Simulation summary

δ-GaSe (space group P63mc), sheet, 4 layers by rev-vdW-DF2 => electron effective mass m* 0.12 m_0
(1 1 0)-oriented zinc-blende indium phosphide surface (space group F-43m, no. 216), t_film = 16.6 Å by GGA-PBEsol => specific surface energy 0.7 J/m^2; vs observed: surface energy = 0.86 J/m² (single crystal, (110) face, indentation bend fracture)
Ge₂N₂O (space group Cm, no. 8), F atom occupying an O lattice site, substituted fraction x = 1/6 by GGA-PBEsol => unit-cell edge length a 5.846 Å, cell parameter along the b axis 9.506 Å, c lattice constant 5.177 Å, average bond length at the dopant site (2 nearest neighbors) 1.957 Å, ΔV_atom/V_atom 2.994 %
Sc2InGaO6 (space group Cm), F substituting for O (next to 1 Ga), 1 in 18 by GGA-PBEsol => total magnetization of the cell 0.937 μ_B, highest spin magnetic moment among all atomic sites 0.342 μ_B